First-principles data

## BaZn3Ge2 in C2/m
r²SCAN results
electrons per atom (filled shells, Ba 5p): 6.0
band centre from the Fermi level (filled shells, Ba 5p): -13.96 eV
electrons per atom (filled shells, Zn 3d): 10
band centre from the Fermi level (filled shells, Zn 3d): -7.86 eV
electrons per atom (filled shells, Ge 4s): 1.7
band centre from the Fermi level (filled shells, Ge 4s): -8.71 eV

## Co2Ni5Pd5 in No. 12
r²SCAN results
formation energy: 0.0 eV/atom

## C6H4BF3O2 in P-1
r²SCAN+rVV10 results
bulk modulus: 14 GPa

## DyPt3B in No. 99
r²SCAN results
interband ε2 (3 eV): 16
interband ε2 (5 eV): 7.2

## Zr2Pt9Sb in P4/mmm
r²SCAN results
electrons per atom (filled shells, Zr 4d): 2.9
band centre from the Fermi level (filled shells, Zr 4d): -4.26 eV
electrons per atom (filled shells, Pt 5d): 9.0
band centre from the Fermi level (filled shells, Pt 5d): -3.92 eV
electrons per atom (filled shells, Sb 5s): 1.7
band centre from the Fermi level (filled shells, Sb 5s): -10.64 eV

## PuGa2 in No. 191
r²SCAN results
electrons per atom (filled shells, Ga 4p): 1.8
band centre from the Fermi level (filled shells, Ga 4p): -2.86 eV

## K3VO2S2 in No. 14
r²SCAN results
mean Bader basin volume (K): 21.5 Å³
mean Bader basin volume (V): 8.8 Å³
mean Bader basin volume (O): 19.3 Å³
mean Bader basin volume (S): 39.2 Å³

## La7Rh2Te2 in Cm
r²SCAN results
formation energy: -1.0 eV/atom

## MgMn3TiO8 in No. 1
r²SCAN+U results
electron effective mass: 2.10 m_e

## BaLu2CuO5 in No. 62
HSE06 results
theoretical least direct gap: 3.73 eV

## CdGa2I2Br2 in No. 12
r²SCAN+rVV10 results
field gradient Vzz (Cd): 1.56 ×10²¹ V/m²
field gradient's asymmetry (Cd): 0.22
field gradient Vzz (Ga): -2.04 ×10²¹ V/m²
field gradient's asymmetry (Ga): 0.17
quadrupole coupling size (Ga): 8.44 MHz
highest NQR line (Ga): 4.24 MHz

## NbRhPt4 in Cmmm
r²SCAN results
cohesive energy with spin-orbit coupling: 5.88 eV/atom

## Ba2SnBiAs in No. 11
r²SCAN+rVV10 results
band centre from the Fermi level (filled shells, Bi 6s): -10.88 eV
electrons per atom (filled shells, Bi 6p): 4.0
band centre from the Fermi level (filled shells, Bi 6p): -2.06 eV
electrons per atom (filled shells, As 4s): 1.7
band centre from the Fermi level (filled shells, As 4s): -10.11 eV
electrons per atom (filled shells, As 4p): 4.6

## NaAgTcCl6 in No. 163
HSE06 results
theoretical band gap: 2.8 eV

## Ta2Rh5Ge in No. 55
r²SCAN results
mean Bader charge (Ta): 1.57 e
mean Bader charge (Rh): -0.68 e
mean Bader charge (Ge): 0.26 e

## Ca2Ag5Zn4 in No. 69
r²SCAN results
mean Bader charge (Ca): 1.44 e
mean Bader charge (Ag): -0.52 e
mean Bader charge (Zn): -0.07 e